When CaI2 (space group No. 189) is calculated with LDA, the E_f is -1.90 eV atom⁻¹. Measurements on CaI2 (P-3m1) find a formation enthalpy of -1.843 eV/atom (single crystal, 298 K).
When Ba2GaZn (space group No. 123) is calculated with PET-OMat-S (machine-learned potential), the GH is 13.73 GPa, the E_VRH is 34.38 GPa, the C11 is 43.65 GPa, the C12 is 7.43 GPa, the C13 is 17.23 GPa and the C33 is 37.31 GPa.
When beta-InSe (space group No. 194) (+1% axial strain along [11-20] at fixed cross-section) is calculated with rVV10, the total energy per atom referenced to zero strain is 0.546 meV per atom and the uniaxial stress (+ tensile, − compressive) is 0.571 GPa.
When Mg3N2 (space group No. 194) is calculated with r2SCAN, the frequency of the lowest Γ-point optical mode (negative values denote imaginary frequencies) is 144.2 cm^-1, the direction-averaged lattice contribution to the thermal conductivity at 300 K is 11.86 W/m-K, the basal-plane (⊥ c) lattice thermal conductivity at T = 300 K is 10.30 W/m-K, the c-axis component of the lattice thermal conductivity tensor at 300 K is 14.97 W/m-K and the orientation-averaged phonon thermal conductivity at 300 K for isotopically pure material is 12.10 W/m-K.
We ran HSE06 on wurtzite BeS (space group No. 186) (ε_biax = -1.5% in the (11-20) plane) and found that its calculated VBM–CBM gap is 4.56 eV. In the lab, unstrained BeS (F-43m) shows a band gap of 5.5 eV.
When Cl4F2K2Mn (space group No. 139) is calculated with PBEsol, the largest normal-mode wavenumber at the simulation cell's Brillouin-zone center is 633.7 cm^-1 and the highest spin magnetic moment among all atomic sites is 2.516 Bohr magnetons.
When CuGaO6W2 (space group No. 146) (ε_biax = +1.6% in the (0001) plane) is calculated with HISS, the density of states within about 0.2 eV of the Fermi energy is 0.390 states/eV per atom, the total energy per atom referenced to zero strain is 5.168 meV per atom and the average in-plane stress (tensile positive) is 4.724 GPa.
We ran vdW-DF-C09 on LaZn3 (space group No. 59) and found that its density of states within about 0.2 eV of the Fermi energy is 0.713 states/eV per atom.
When 9R-BaO3Ru is calculated with PBEsol, the frequency of the lowest Γ-point optical mode (negative values denote imaginary frequencies) is 53.31 cm^-1.
When Ag2PbS4Sr (space group No. 121) (under uniaxial strain of +1.5% in the [100] direction) is calculated with r2SCAN, the density of states within about 0.2 eV of the Fermi energy is 0.565 states/eV per atom, the total energy per atom referenced to zero strain is 1.457 meV per atom and the uniaxial stress (+ tensile, − compressive) is 1.269 GPa.
When Br2LiO4Sb3 (space group No. 38) (cell parameters taken from LiSb3O4Cl2) is calculated with r²SCAN+D4, the average ε∞ is 5.981 and the zero-frequency electronic refractive index (directional average) is 2.446.
When BCIn2Ir2Ni4 (space group No. 139) is calculated with HSE06 (remark: without LO-TO splitting), the highest-frequency Γ mode without LO–TO splitting is 886 cm^-1.
When CrB-type SiY (space group No. 63) (under uniaxial strain of -1.5% in the [010] direction) is calculated with WC, the density of states within about 0.2 eV of the Fermi energy is 0.519 states/eV per atom, the average vF is 4.407 10⁵ m/s, the total energy per atom referenced to zero strain is 3.215 meV per atom and the uniaxial stress (+ tensile, − compressive) is -3.214 GPa.
We ran PBEsol on InAl3As3Bi (space group P3m1) and found that its atomic volume is 26.3 Å³/atom.
When Cd2S4Si (space group No. 121) is calculated with r2SCAN, the static dielectric constant ε0 is 8.6.
We ran PBEsol on Ba3Fe2PbSe9 (space group No. 164) and found that its bulk modulus B0 is 41 GPa.
We ran PET-OMat-S+D3(BJ) (machine-learned potential) on AgAlCuGaTe4 (space group No. 82) and found that its atomic volume is 28.5 Å³/atom.
When 1T-MnSe2 ((0001) biaxial strain, ε∥ = +2.25%, ε⊥ = 0) is calculated with r²SCAN+rVV10+SOC, the net magnetization is 1.01 μ_B/atom. Experimentally, MnSe2 (P-3m1) has a saturation moment per atom of 1.3 μB (monolayer, film, approximate, MBE-grown on GaSe-seeded GaAs).
We ran r2SCAN on AuCsF4 (space group No. 71) and found that its static dielectric constant ε0 is 5.2.
When Ge3Hg4S4Sn (space group No. 156) is calculated with PET-OMAD-S (machine-learned potential) (remark: doubtful: it relaxed to a cell whose proportions differ from the given one's by over 8%), the atomic volume is 22.6 Å³/atom.
We ran HSE06 on NiAs-type STi (remark: doubtful: the average over energy may be far from the value at the Fermi level itself, and can even change the other way) and found that its density of states within about 0.2 eV of the Fermi energy is 0.349 states/eV per atom.
When As2Mg2PSbSi2 (space group No. 5) is calculated with r2SCAN (remark: doubtful), the average ε∞ is 9.251 and the zero-frequency electronic refractive index (directional average) is 3.042.
When Mg3SeTe3Zn (space group No. 6) is calculated with MACE-MPA-0 (machine-learned potential) (remark: without LO-TO splitting), the highest-frequency Γ mode without LO–TO splitting is 269 cm^-1.
We ran DD-RSH-CAM on S2Se (space group No. 5) (+1.5% axial strain along [010] at fixed cross-section) and found that its calculated smallest valence-to-conduction band gap at the same k-point is 3.080 eV.